Crystal; Space group; Functional; Mean Bader charge (Hf) [e]; Mean Bader charge (Zr) [e]
Zr2Hf; No. 63; r2SCAN; -0.40; 0.20